{"compound": "Mn2WO5", "space_group": "P-1", "method": "r2SCAN+U", "ρ_calc [g/cm^3]": 6.19, "formation energy with respect to competing phases [meV atom⁻¹]": 83}
{"compound": "NaLi3Sr2S4", "space_group": "P3m1", "method": "AFQMC on cohesion (with the RPA's size correction)", "auxiliary-field QMC cohesive energy E_coh [eV/atom]": 3.95}
{"compound": "KTl8ScTe6", "space_group": "I4/m", "method": "r2SCAN+rVV10", "shear modulus [GPa]": 14.4, "tensile modulus [GPa]": 35.8}
{"compound": "HfNbNi2", "space_group": "R-3m", "method": "DFT (r2SCAN)", "enthalpy of formation [eV/atom]": -0.28}
{"compound": "TaGe9", "space_group": "P21/c", "method": "DFT (r2SCAN)", "ρ_calc [g/cm^3]": 6.47, "formation energy with respect to competing phases [meV atom⁻¹]": 66, "E_coh per atom [eV/atom]": 4.29, "D(EF) [per eV per atom]": 0.11}
{"compound": "Ba5Mn2Cu2Al2As6Te2", "space_group": "I-4m2", "method": "DFT (r2SCAN)", "ρ_calc [g/cm^3]": 5.74, "formation energy with respect to competing phases [meV atom⁻¹]": 46, "E_coh per atom [eV/atom]": 3.90}
{"compound": "Ba2MgSe4", "space_group": "C222", "method": "hybrid DFT (HSE06)", "calculated band gap [eV]": 0.00}
{"compound": "NaLi3Hg2O4", "space_group": "Pm", "method": "DFT (r2SCAN)", "ρ_calc [g/cm^3]": 5.94, "formation energy with respect to competing phases [meV atom⁻¹]": 39, "E_coh per atom [eV/atom]": 3.18}
{"compound": "Fe3GaVO8", "space_group": "Cm", "method": "r2SCAN+U", "noncollinear (NCL) energy gain ΔE vs. the lowest collinear (CL) state [meV per magnetic atom]": 1.4, "non-collinear energy gain ΔE at fixed cell and atomic positions [meV per magnetic atom]": 0.9, "noncoplanar stabilization energy relative to the most stable coplanar or collinear spin configuration [meV per magnetic atom]": 0.0, "stabilization energy of the most stable spin configuration found, collinear or not, relative to the trial's own configuration [meV per magnetic atom]": 1.4, "spin-spin angle θij of the nearest noncollinear pair [degrees]": 8, "net moment per magnetic atom from an unconstrained noncollinear calculation [μB]": 1.73}
{"compound": "BaFeTe3", "space_group": "Amm2", "method": "DFT (r2SCAN)", "mean atomic volume [Å^3/atom]": 31.9}
{"compound": "FeCoRhSbAs4", "space_group": "Cmc21", "method": "r2SCAN+rVV10", "largest atom-resolved magnetic moment [μB]": 2.37, "saturation magnetization [T]": 0.00, "absolute spin polarisation at the Fermi level [%]": 0.00, "ferromagnetic stabilization energy relative to the lowest competing magnetic order [meV per magnetic atom]": -69}
{"compound": "YScMnNiIr", "space_group": "Pbcm", "method": "DFT (r2SCAN)", "largest atom-resolved magnetic moment [μB]": 3.66, "saturation magnetization [T]": 0.00, "absolute spin polarisation at the Fermi level [%]": 0.00, "ferromagnetic stabilization energy relative to the lowest competing magnetic order [meV per magnetic atom]": -28}